calcite-type VBO<sub>3</sub> in R-3c, element: O, u: V 2 | r2SCAN+U with 2 eV on V | O vacancy formation energy E<sub>vac</sub> at the surface 4.40 eV